Calculated properties

r2SCAN-D4//ωB97X-D3(BJ) run on gaseous MnCp(CO)(CNMe), name: carbonyl(cyclopentadienyl)(methyl isocyanide)manganese (remark: the singlet is spin-contaminated, so the true gap may differ much; a ground state's spin is unsure) finished: ΔE_elec(singlet − triplet) = 0.23 eV